Calculations on a Zn atom (bonded to 5 O; 2.48 Å from the defect) at interstitial H (charge -1; as a hydroxyl; nearest metals Ga at 2.4 Å, Zn at 2.5 Å, In at 3.1 Å, Ga at 3.4 Å and Zn at 3.6 Å) in underdense amorphous InGaZnO₄ of density 5.53 g/cm³ with r2SCAN (remark: not checked against measurements; a learned potential made the glass; metals trap two of the electrons, and in HSE06 such forms are almost never as stable as charge +1; includes a lasting rearrangement of the glass; without the cell's charged background, about 0.2 eV higher per unit of positive charge; with the core hole its sign may differ) yield an initial-state Zn 1s binding-energy shift (relative to its element's mean in the defect-free film) of -0.13 eV and an initial-state Zn 1s binding-energy shift (relative to the same atom without the defect) of 0.32 eV.
With r2SCAN, we obtain for a Zn atom (bonded to 3 O; 3.37 Å from the defect) at an O vacancy holding one H (charge +1; as H on metal; the missing O was bonded to 2 Ga and 1 Zn; nearest metals Ga at 1.7 Å, Ga at 1.9 Å, Zn at 2.0 Å, In at 3.2 Å and Zn at 3.4 Å) in amorphous In-Ga-Zn oxide (In:Ga:Zn = 1:1:2) (remark: not checked against measurements; a learned potential made the glass; without the cell's charged background, about 0.2 eV higher per unit of positive charge; with the core hole its sign may differ) an initial-state Zn 1s binding-energy shift (relative to its element's mean in the defect-free film) of 0.77 eV and an initial-state Zn 1s binding-energy shift (relative to the same atom without the defect) of -0.04 eV.
With r2SCAN, we obtain for a Zn atom (bonded to 4 O; 3.58 Å from the defect) at interstitial H (charge -1; as a hydroxyl; nearest metals Zn at 2.4 Å, In at 2.5 Å, Zn at 2.6 Å, In at 2.6 Å and Zn at 2.8 Å) in amorphous In-Zn-O with In:Zn = 1:3 (remark: not checked against measurements; a learned potential made the glass; metals trap two of the electrons, and in HSE06 such forms are almost never as stable as charge +1; includes a lasting rearrangement of the glass; without the cell's charged background, about 0.2 eV higher per unit of positive charge; with the core hole its sign may differ) an initial-state Zn 1s binding-energy shift (relative to its element's mean in the defect-free film) of 0.22 eV and an initial-state Zn 1s binding-energy shift (relative to the same atom without the defect) of 0.03 eV.
With r2SCAN, we obtain for a Zn atom (bonded to 4 O; 3.78 Å from the defect) at an O vacancy holding one H (charge +1; as H on metal; the missing O was bonded to 2 In and 2 Zn; nearest metals Zn at 2.0 Å, In at 2.3 Å, Zn at 2.4 Å, In at 2.5 Å and Zn at 2.9 Å) in non-crystalline In–Ga–Zn oxide with [In]:[Ga]:[Zn] = 5:1:6 (remark: not checked against measurements; a learned potential made the glass; without the cell's charged background, about 0.2 eV higher per unit of positive charge; with the core hole its sign may differ) an initial-state Zn 1s binding-energy shift (relative to its element's mean in the defect-free film) of -0.05 eV and an initial-state Zn 1s binding-energy shift (relative to the same atom without the defect) of 0.14 eV.
With r2SCAN, we obtain for a Zn atom (bonded to 4 O; 3.71 Å from the defect) at interstitial H (charge -1; as a hydroxyl; nearest metals Ga at 2.4 Å, Zn at 2.4 Å, Zn at 2.6 Å, Zn at 2.7 Å and Zn at 2.9 Å) in non-crystalline In–Ga–Zn oxide with [In]:[Ga]:[Zn] = 2:1:2 (remark: not checked against measurements; a learned potential made the glass; metals trap two of the electrons, and in HSE06 such forms are almost never as stable as charge +1; includes a lasting rearrangement of the glass; without the cell's charged background, about 0.2 eV higher per unit of positive charge; with the core hole its sign may differ) an initial-state Zn 1s binding-energy shift (relative to its element's mean in the defect-free film) of -0.10 eV and an initial-state Zn 1s binding-energy shift (relative to the same atom without the defect) of -0.02 eV.
With r2SCAN, we obtain for a Zn atom (bonded to 4 O; 2.03 Å from the defect) at an O vacancy (charge +2; the missing O was bonded to 2 In, 1 Ga and 1 Zn; nearest metals In at 1.9 Å, Zn at 2.0 Å, Ga at 2.4 Å, In at 2.6 Å and Zn at 3.2 Å) in non-crystalline In–Ga–Zn oxide with [In]:[Ga]:[Zn] = 1:1:4 (remark: not checked against measurements; a learned potential made the glass; without the cell's charged background, about 0.2 eV higher per unit of positive charge; with the core hole its sign may differ) an initial-state Zn 1s binding-energy shift (relative to its element's mean in the defect-free film) of 0.59 eV and an initial-state Zn 1s binding-energy shift (relative to the same atom without the defect) of 0.11 eV.